DFT results

Formula; Space group; Theory; Average nearest-neighbor distance at the 3-coordinate Rh site [Å]
monoclinic Mg6Rh4ZnCdSi4; Cm; r2SCAN; 2.397